Calculated properties

Within r²SCAN+rVV10, a surface Ru atom (bonded to 6 Al and 4 Ru, and to Ti of the adsorbate; 0.1 Å below the adsorbate-free surface's top heavy atom) beside intact adsorbed Ti(OMe)4 on bare RuAl(110) (coverage 1.00 per nm²) is found to have a shortest Ru–Al bond length of 2.54 Å, a Ru-Al bond length (max) of 2.66 Å, a min. Ru-Ru bond distance of 2.79 Å, a maximum Ru–Ru bond length of 3.10 Å and a substrate–adsorbate bond distance d(Ru–Ti) of 2.37 Å.